- OH-terminated amorphous HfO<sub>2</sub> (6.7 OH nm⁻²), Br atom (in Br3Si; bonded to Si; one of 3 alike) of reacted SiBr4 (split into Br3Si (on O) and Br (on Hf)), surface coverage 0.84 nm⁻²: HSE06 ΔSCF on r2SCAN+rVV10 geometries (remark: not checked against measurements; one small patch, and a learned potential made the glass; other products may be lower) Br 3d5/2 core-level shift (CLS) from the line of Br bound to Si in gas-phase SiBr<sub>4</sub> -2.02 eV